DFT results

hybrid DFT (HSE06) gives AgGa$_3$ in #123 an elastic constant C33 of 112.1 GPa, an elastic constant C44 of 3.81 GPa, a Poisson's ratio (Hill average) of 0.415, a longitudinal speed of sound in a polycrystal of 3.273 km/s, a transverse speed of sound in a polycrystal of 1.244 km/s and an elastic Debye temperature of 161.0 K.
DFT (PBEsol) predicts that CaZn2Al2 in P4/mmm has an elastic constant C33 of 117.2 GPa, an elastic constant C44 of 52.85 GPa, a Drude plasma energy (mean over directions) of 6.035 eV, a Drude plasma energy (in the basal plane) of 6.367 eV, a Drude plasma energy (along c) of 5.310 eV and a resistivity times mean free path, ρλ (mean over directions) of 12.91 10⁻¹⁶ Ω m².
DFT (PBEsol) predicts that Rb4STe in R-3m has an elastic constant C33 of 23.51 GPa, an elastic constant C44 of 7.41 GPa, a Poisson's ratio (Hill average) of 0.317, a longitudinal speed of sound in a polycrystal of 2.693 km/s, a transverse speed of sound in a polycrystal of 1.393 km/s and an elastic Debye temperature of 131.8 K.
hybrid DFT (HSE06) gives BaCaZn$_2$Ge$_2$ in #164 an elastic constant C33 of 58.30 GPa, an elastic constant C44 of 36.28 GPa, a Poisson's ratio (Hill average) of 0.182, a longitudinal speed of sound in a polycrystal of 4.410 km/s, a transverse speed of sound in a polycrystal of 2.749 km/s and an elastic Debye temperature of 309.6 K.
DFT (PBEsol) predicts that TaNiAs in #194 has an elastic constant C33 of 245.5 GPa, an elastic constant C44 of 89.38 GPa, a Poisson's ratio (Hill average) of 0.340, a longitudinal speed of sound in a polycrystal of 5.034 km/s, a transverse speed of sound in a polycrystal of 2.478 km/s and an elastic Debye temperature of 341.6 K.
DFT (PBEsol) gives TiV$_2$CN$_2$ in #164 an elastic constant C33 of 552.4 GPa, an elastic constant C44 of 235.1 GPa, a Drude plasma energy (mean over directions) of 5.962 eV, a Drude plasma energy (in the basal plane) of 5.922 eV, a Drude plasma energy (along c) of 6.040 eV and a resistivity times mean free path, ρλ (mean over directions) of 6.423 10⁻¹⁶ Ω m².
DFT (PBEsol) predicts that KCdYF$_6$ in #149 has an elastic constant C33 of 19.96 GPa, an elastic constant C44 of 11.54 GPa, a Poisson's ratio (Hill average) of 0.309, a longitudinal speed of sound in a polycrystal of 3.391 km/s, a transverse speed of sound in a polycrystal of 1.782 km/s and an elastic Debye temperature of 224.5 K.
DFT (PBEsol) predicts that Sr$_2$CoAuC in #123 has an elastic constant C33 of 274.7 GPa, an elastic constant C44 of 17.96 GPa, a Poisson's ratio (Hill average) of 0.285, a longitudinal speed of sound in a polycrystal of 4.067 km/s, a transverse speed of sound in a polycrystal of 2.231 km/s and an elastic Debye temperature of 268.7 K.
DFT (PBEsol) gives Sr2CrO2Cl2 in I4/mmm (remark: not the ground state) an elastic constant C33 of 72.21 GPa, an elastic constant C44 of 27.34 GPa, a largest spin moment on one atom of 3.034 μB, a Poisson's ratio (Hill average) of 0.248, a longitudinal speed of sound in a polycrystal of 5.210 km/s and a transverse speed of sound in a polycrystal of 3.015 km/s.
DFT (PBEsol) predicts that Nb2TiCN2 in I4/mmm has an elastic constant C33 of 498.1 GPa, an elastic constant C44 of 127.7 GPa, a Poisson's ratio (Hill average) of 0.261, a longitudinal speed of sound in a polycrystal of 8.428 km/s, a transverse speed of sound in a polycrystal of 4.794 km/s and an elastic Debye temperature of 727.5 K.
DFT (PBEsol) predicts that LiCa2AgI6 in R3 has an elastic constant C33 of 34.75 GPa, an elastic constant C44 of 8.78 GPa, a Poisson's ratio (Hill average) of 0.348, a longitudinal speed of sound in a polycrystal of 2.704 km/s, a transverse speed of sound in a polycrystal of 1.304 km/s and an elastic Debye temperature of 134.2 K.
DFT (PBEsol) predicts that Sc6YN7 in I4/mmm has an elastic constant C33 of 411.5 GPa, an elastic constant C44 of 159.3 GPa, a Poisson's ratio (Hill average) of 0.193, a longitudinal speed of sound in a polycrystal of 9.400 km/s, a transverse speed of sound in a polycrystal of 5.797 km/s and an elastic Debye temperature of 840.0 K.
hybrid DFT (HSE06) predicts that Ca$_2$RhAgN in #123 has an elastic constant C33 of 316.9 GPa, an elastic constant C44 of 32.48 GPa, a Poisson's ratio (Hill average) of 0.268, a longitudinal speed of sound in a polycrystal of 5.091 km/s, a transverse speed of sound in a polycrystal of 2.869 km/s and an elastic Debye temperature of 353.8 K.
DFT (PBEsol) predicts that BaNbNiAs$_2$ in #119 has an elastic constant C33 of 96.85 GPa, an elastic constant C44 of 34.26 GPa, a Drude plasma energy (mean over directions) of 2.452 eV, a Drude plasma energy (in the basal plane) of 2.665 eV, a Drude plasma energy (along c) of 1.959 eV and a resistivity times mean free path, ρλ (mean over directions) of 20.75 10⁻¹⁶ Ω m².
DFT (PBEsol) predicts that Hf$_2$Zr$_3$In in #123 has an elastic constant C33 of 142.2 GPa, an elastic constant C44 of 62.35 GPa, a Drude plasma energy (mean over directions) of 4.279 eV, a Drude plasma energy (in the basal plane) of 4.617 eV, a Drude plasma energy (along c) of 3.508 eV and a resistivity times mean free path, ρλ (mean over directions) of 10.64 10⁻¹⁶ Ω m².
DFT (PBEsol) predicts that CuAg$_2$Al in #139 has an elastic constant C33 of 136.6 GPa, an elastic constant C44 of 64.08 GPa, a Poisson's ratio (Hill average) of 0.372, a longitudinal speed of sound in a polycrystal of 4.534 km/s, a transverse speed of sound in a polycrystal of 2.045 km/s and an elastic Debye temperature of 279.4 K.